{"compound": "a-SiO₂ with an OH site density of 4.1 sites/nm²", "system": "reaction C3H9Si* + H2 → C3H10Si + H* at a full inhibitor layer of hexamethyldisilazane (bound by SiMe3(NHSiMe3) + H* → SiC3H9* + SiC3H11N; 2.8 per nm²), 1.45 nm² supercell, gas pressure 10 Pa", "method": "transition-state theory on optB88-vdW//r²SCAN+rVV10", "remark": "r2SCAN+rVV10 missed its lab check on layers' densities and losses; one patch of a glass that a learned potential made; the slab has a lower form", "activation energy for reaction out of the adsorbed state from the Arrhenius equation at 250 °C [eV]": 2.46, "log10 of the rate constant from the adsorbed state in s⁻¹ at 250 °C": -14.5, "log10(k_−1/s⁻¹) for the reverse step at 250 °C": -3.0, "lg(k_des/s⁻¹) for gaseous product desorption, T = 250 °C": 11.6, "log10 of the fraction of impinging molecules that react at 250 °C": -26.1}
{"compound": "AlN(0001), with NH2 on three in four of the top Al atoms and NH3 on the rest, carrying the product of N-H* + RuO4 → N-RuO3(OH)*", "system": "reaction RuO3(OH)* + H2 → (RuO3(OH)·H2)* (with its H-H bond parted), 1.00 nm² periodic slab model", "method": "r²SCAN+rVV10", "remark": "not checked against measurements; a structure isn't fully relaxed; the polar slab has an unscreened field; the reference surface relaxed to a lower form; the surface rearranged as it relaxed", "reaction energy with the products still adsorbed and the surface annealed, referenced to the separated reactants [eV]": -2.51}
{"compound": "the gas-phase dissociative electron attachment e⁻ + WCl3Br → WCl2Br⁻ + Cl", "method": "CCSD(T)//ωB97X-D3(BJ)", "remark": "not checked against measurements", "0 K thermochemical threshold energy [eV]": 1.81}
{"compound": "β-ZrF₄(100) with one extra ZrF₄ unit", "system": "reaction ZrCl2* + 2 F* → ZrF2Cl2(g) at the added Zr atom (originally bonded to 6 F), in-plane supercell area: 1.54 nm2", "method": "RPBE//r²SCAN+rVV10", "remark": "not checked against measurements", "desorption energy (E_des) of the etch product [eV]": -0.48}
{"compound": "Mg atom inserted into amorphous Si₃N₄", "system": "q = 0, mean over supercells", "method": "DD-PBE0 on r²SCAN geometries", "remark": "not checked against measurements; a learned potential made the glass; the guest binds to a flaw of the glass in some cells", "barrier to diffuse 10 Å from its lowest-energy site [eV]": 3.74}
{"compound": "hydroxylated MgO(111) surface with 13.1 bridging OH groups per nm²", "system": "C atom (in C5H5Mg; bonded to H, 2 C and Mg; one of 5 alike) of the adsorbed product of the step O-H* + MgCp2 → O-Mg(C5H5)* + CpH, surface concentration Γ = 1.09 nm⁻²", "method": "r²SCAN on r²SCAN+rVV10 geometries", "remark": "the product may have lower forms", "Bader effective charge of carbon in the ground state [e]": -0.19, "Bader charge on C in the core-hole state, including the charge of the hole [e]": -1.28, "extra electrons in the adsorbate's Bader volumes with the core hole relative to the ground state (overestimate of charge transfer)": 0.09, "range (max − min) of C 1s shifts over like atoms in the initial-state approximation [eV]": 0.07}
{"compound": "a-TiO₂ with an OH site density of 4.1 sites/nm²", "system": "reaction O-H* + Ru(EtCp)2 → O-Ru(EtCp)* + EtCpH (Ru(EtCp)2 = bis(ethylcyclopentadienyl)ruthenium) at a full inhibitor layer of acetylacetone (enol) (bound by Hacac + OH* → C5H7O2* + H2O; 2.0 per nm²), less one molecule per cell,, 1.46 nm² supercell, gas pressure 10 Pa", "method": "transition-state theory on r²SCAN+rVV10", "remark": "not checked against measurements; one patch of a glass that a learned potential made; with estimated vibrations", "lg(k_des/s⁻¹) for gaseous product desorption, T = 250 °C": 9.6, "log10 of the fraction of impinging molecules that react at 250 °C": -20.5}
{"compound": "adsorbed Ru monomer on clean θ-TaN(0001) (Ta-terminated)", "method": "rev-vdW-DF2", "remark": "the same calculation in r2SCAN+rVV10 missed its lab check on metal adatoms", "E_ads (vs. isolated atom, negative = bound) [eV]": -7.454}
{"compound": "an adlayer of atomic P on Si-terminated IrSi(011) (axes b < a < c)", "system": "1.57 nm² cell", "method": "r²SCAN+rVV10//rev-vdW-DF2", "remark": "not checked against measurements; the surface itself rearranges; lies above a mixture of thinner and denser layers in rev-vdW-DF2", "average formation energy per adsorbate with respect to PH₃ and H₂ gases, 11.4 adsorbates/nm² [eV]": -0.79}
{"compound": "SrTiO₃ crystallized in a perovskite lattice", "system": "(001) film clamped to the lattice of BaSnO3, space group Ima2", "method": "HSE06 on r²SCAN+rVV10 geometries", "remark": "not checked against measurements", "calculated VBM–CBM gap [eV]": 4.4}
{"compound": "COS on the bare cobalt (0001) surface", "system": "intact molecule, surface coverage 1.19 nm^-2", "method": "r²SCAN+rVV10", "remark": "this method missed its lab check; at best metastable, as a reacted form is lower in r2SCAN+rVV10", "adsorption energy (negative if bound) [eV]": -0.51}
{"compound": "InGaZnO₄ (amorphous)", "system": "nearest metal to an H on metal at an O vacancy holding one H (charge -1; with two electrons trapped on metals)", "method": "HSE06 ΔSCF on r²SCAN geometries", "remark": "not checked against measurements; a learned potential made the glass; most sites may ionize in a larger cell; some sites include a lasting rearrangement of the glass; most sites are probably less stable than at charge +1", "1σ width of the Ga 2p core-level shift (CLS) distribution for the 18 sites where that species is Ga [eV]": 0.21, "1σ width of the In 3d core-level shift (CLS) distribution for the 13 sites where that species is In [eV]": 0.26}
{"compound": "amorphous mixed oxide of indium, gallium and zinc in the atomic proportions 1:1:2", "system": "Ga atom (with a share of the trapped electrons; neighbours O at 1.91, 1.91 and 2.02 Å; nearest metal In at 2.86 Å; 1.4 Å from the defect) at an O vacancy (charge 0; the missing O was bonded to 1 In, 1 Ga and 1 Zn; nearest metals Ga at 1.4 Å, In at 1.8 Å, Zn at 2.4 Å, Zn at 3.2 Å and Zn at 3.3 Å)", "method": "HSE06 on r²SCAN geometries", "remark": "such values missed their lab check; a learned potential made the glass", "nuclear quadrupole coupling constant C_Q of ⁷¹Ga [MHz]": -23.3, "quadrupolar asymmetry parameter ηQ": 0.73}
{"compound": "gaseous MnF", "method": "ωB97M-V//PBE0-D3(BJ)", "ground-state spin multiplicity, M = 2S + 1": 7}
{"compound": "two-atom system of uncharged B and Zr in free space", "system": "lowest state found, E(AB) − E(A) − E(B)", "method": "scalar-relativistic PBE0", "remark": "not checked against measurements", "interaction energy at a separation of 0.9 Å [eV]": 58.81, "interaction energy at a separation of 1 Å [eV]": 34.99, "interaction energy at a separation of 1.1 Å [eV]": 20.66, "interaction energy at a separation of 1.2 Å [eV]": 11.58, "interaction energy at a separation of 1.3 Å [eV]": 5.983, "interaction energy at a separation of 1.4 Å [eV]": 2.452}
{"compound": "gas-phase ligand exchange between TiCl₄ and SiH₂I₂ to form TiCl₃I and SiH₂ClI", "method": "ωB97X-D3(BJ)", "molar activation entropy from infinitely separated reactants along the singlet reaction path at 1 bar and 298 K [J/(mol K)]": -169.5, "ZPVE term in the enthalpy barrier for the singlet channel with respect to infinitely separated reactants [kJ/mol]": 2.9}
{"compound": "TiF₃(thf)⁻/TiF₄(thf) DEA channel (gas phase, F atom loss, product anion as loosely associated fragments)", "system": "thf: tetrahydrofuran", "method": "B2GP-PLYP-D3(BJ)//ωB97X-D3(BJ)", "remark": "not checked against measurements; a ground state's spin is unsure", "0 K thermochemical threshold energy [eV]": 5.29}
{"compound": "wurtzite Al0.75Sc0.25N with Si on 6.25% of the cation sites and compensating vacancies on 2.08% of the cation sites", "system": "(0001) film at +1% biaxial strain, one quasi-random Al32Sc12Si3N48 cell, single domain", "method": "LDA", "remark": "not checked against measurements", "piezoelectric coefficient e33 [C m⁻²]": 2.82, "piezoelectric coefficient e31 [C m⁻²]": -0.61, "piezoelectric coefficient e15 [C m⁻²]": -0.23, "substrate-clamped piezoelectric coefficient (e31,f) [C m⁻²]": -2.37}
{"compound": "Gd-substituted polar orthorhombic Hf₀.₅Zr₀.₅O₂ with Gd on 12.5% of cation sites and 3.12% of the O sites vacant to compensate it", "system": "(111) growth plane, +2% biaxial strain, disorder represented by a single quasi-random Hf₁₄Zr₁₄Gd₄O₆₂ supercell", "method": "r²SCAN+rVV10", "remark": "the polar phase is strongly distorted", "CN_eff(O)": 3.3, "average bond length lav of O [Å]": 2.156}
{"compound": "F on O's site in amorphous In-Ga oxide (In:Ga = 1:5)", "system": "mean over sites", "method": "HSE06 (relaxed in HSE06)", "remark": "a learned potential made the glass; not checked against measurements", "incorporation energy of ½F₂ into the O vacancy (initial charge 0, final charge +1, Fermi energy at the CBM, negative if exothermic) [eV]": -4.03, "incorporation energy of ½F₂ into the O vacancy (initial charge +2, final charge +1, Fermi energy at the CBM, negative if exothermic) [eV]": -5.02}
{"compound": "hafnium zirconium oxide HfZrO₄", "space_group": "Pc", "system": "aluminum incorporated on the hafnium sublattice next to a hydrogen interstitial, polar orthorhombic phase, Hf and Zr in alternate (001) planes, charge 0, atom: Al with 6 O at 1.87 to 2.03 Å, part of the defect", "method": "r2SCAN", "ground-state partial charge on aluminum from Bader analysis [e]": 2.52}
{"compound": "gas-phase reaction Mo(OMe)6 + H2O → Mo(OH)(OMe)5 + MeOH", "method": "PBE0-D3(BJ)", "remark": "not checked against measurements", "reaction enthalpy at 298 K [kJ/mol]": 17.2, "molar reaction entropy Δ_rS_m at 298 K and 1 bar [J/(mol K)]": 17}
{"compound": "clean Ru(0001)", "system": "C atom (bonded to 2 H, C and Ru) of intact adsorbed RuCpEt(CO)2, surface concentration Γ = 0.99 nm⁻²", "method": "r²SCAN ΔSCF on r²SCAN+rVV10 geometries", "remark": "not checked against measurements; at best metastable, as a reacted form is lower", "core-level C 1s binding-energy shift (relative to C bonded to 2 H, C and Ru in gaseous RuCpEt(CO)2, after adding the adsorbate-free surface's work function) [eV]": -0.94, "initial-state part of the C 1s shift (relative to C bonded to 2 H, C and Ru in gaseous RuCpEt(CO)2, after adding the adsorbate-free surface's work function) [eV]": 1.19, "final-state (screening) part of the C 1s shift (relative to C bonded to 2 H, C and Ru in gaseous RuCpEt(CO)2, after adding the adsorbate-free surface's work function) [eV]": -2.13}
{"compound": "polar orthorhombic (Pca21) HfO₂ with Al on 3.12% of the cation sites and F on 1.56% of the anion sites", "system": "at zero stress, single quasirandom Hf₃₁AlO₆₃F supercell without domain walls, tensor axes: 1 long axis, 3 along P (P = 0 in fluorite)", "method": "r2SCAN", "remark": "not checked against measurements", "piezoelectric tensor component d33 [pm/V]": -1.5, "piezoelectric tensor component d31 [pm/V]": -5.0, "piezoelectric tensor component d32 [pm/V]": -1.7, "piezoelectric tensor component d15 [pm/V]": -4.7, "piezoelectric tensor component d24 [pm/V]": 6.2, "clamped-film piezoelectric coefficient d33,f along c [pm/V]": -3.25}
{"compound": "alpha-SnO", "system": "tin vacancy defect, in the q = -2 charge state", "method": "r2SCAN", "remark": "such values missed their lab check, which had only other elements", "initial-state Sn 3d core-level shift (CLS) in binding energy vs. pristine bulk, mean over 4 atoms 3.5 Å from the defect centre [eV]": -0.62, "initial-state Sn 3d core-level shift (CLS) in binding energy vs. pristine bulk, mean over 2 atoms 3.7 Å from the defect centre [eV]": -0.56, "mean Sn 3d BE shift vs. defect-free bulk in the initial-state approximation (2 atoms 3.8 Å from the defect centre, lower-valued of 2 groups at this distance) [eV]": -0.55, "initial-state Sn 3d core-level binding energy shift relative to the pristine crystal, averaged over 4 atoms at 3.8 Å from the defect center (higher value of 2 inequivalent site types at that distance) [eV]": -0.24}
{"compound": "H-precovered Si(001)-(2×1), reaction site excepted, with one As atom in the subsurface directly under the site", "system": "reaction Si2H6(g) → SiH3* + SiH3* (dissociative adsorption) at the two atoms of one dimer (bare Si and bare Si), 2.36 nm² simulation cell", "method": "r²SCAN+rVV10", "Si-Si distance at the transition state (a bond that the reaction forms, shorter of two) [Å]": 2.50, "Si-Si distance at the transition state (a bond that the reaction forms, longer of two) [Å]": 2.88, "transition-state interatomic distance of the Si–Si bond broken in the reaction [Å]": 2.47, "lower-bound estimate of the transition structure's imaginary frequency [cm^-1]": 258}
{"compound": "entrance-channel complex of the gas-phase C₆H₅NH₂ + Si(OCH₃)(OSiH₃)₃ → Si(OH)(OSiH₃)₃ + C₆H₅NHCH₃ reaction", "system": "singlet; second reactant: a molecular model of a methoxy group; surface modeled: silica", "method": "ωB97M-V//ωB97X-D3(BJ)", "remark": "not checked against measurements", "ΔH(298 K) relative to separated reactants [kJ/mol]": -31.4}
{"compound": "wurtzite GaN with Lu on 8.33% of the cation sites", "system": "(0001) film at +2% biaxial strain, one quasi-random Ga44Lu4N48 cell, single domain", "method": "PBEsol", "remark": "not checked against measurements", "piezoelectric coefficient e33 [C m⁻²]": 1.35, "piezoelectric coefficient e31 [C m⁻²]": -0.31, "piezoelectric coefficient e15 [C m⁻²]": -0.18, "substrate-clamped piezoelectric coefficient (e31,f) [C m⁻²]": -0.76}
{"compound": "bixbyite In₂O₃", "space_group": "Ia-3", "system": "vanadium incorporated on the indium sublattice, In position of site symmetry C2, defect charge +2, defect density 1E20/cm³, electron-phonon scattering not included", "method": "HSE06 (partly with r²SCAN force constants) + T-matrix and Boltzmann transport", "remark": "the same calculation in r2SCAN missed its lab check on dopants that give free carriers; the defect's scattering is probably a little low", "mean inverse phonon lifetime at 0.5 THz from defect-induced force-constant changes alone [ns⁻¹]": 0.066, "mean inverse phonon lifetime at 1 THz from defect-induced force-constant changes alone [ns⁻¹]": 1.0, "mean inverse phonon lifetime at 1.5 THz from defect-induced force-constant changes alone [ns⁻¹]": 5.5, "mean inverse phonon lifetime at 2 THz from defect-induced force-constant changes alone [ns⁻¹]": 22, "mean inverse phonon lifetime at 3 THz from defect-induced force-constant changes alone [ns⁻¹]": 130, "mean inverse phonon lifetime at 4 THz from defect-induced force-constant changes alone [ns⁻¹]": 120}
{"compound": "As-for-Se substitution in a freestanding 1T-phase PtSe₂ monolayer", "method": "HSE06", "remark": "a hybrid suits the metal reservoir poorly; a lower bound, as the guest's own compounds aren't counted; not checked against measurements", "defect formation energy in the neutral charge state, Pt-rich limit, elemental solid As reference [eV]": 0.27, "defect formation energy in the neutral charge state, Se-rich limit, elemental solid As reference [eV]": 1.05}
{"compound": "HF-induced Si–Si bond scission in the silicon model cluster Si(SiH₃)₃–SiH₃ in the aqueous phase", "system": "3 additional explicit water molecules, 1 M etchant, associative mechanism", "method": "r²SCAN-D4/SMD//B3LYP-D4", "remark": "this method missed its lab check; the change with temperature is unreliable", "log10 k (Eyring, per bond, k in s⁻¹, 80 °C, 1 M etchant)": -10.2}
{"compound": "decomposition of adsorbed CH₂N to adsorbed HCN and adsorbed H on silicon-terminated TiSi(210) (indexed with b < c < a)", "method": "optB88-vdW//rev-vdW-DF2", "remark": "the same calculation in rev-vdW-DF2 missed its lab check", "activation energy from the adsorbed reactant [eV]": 1.40}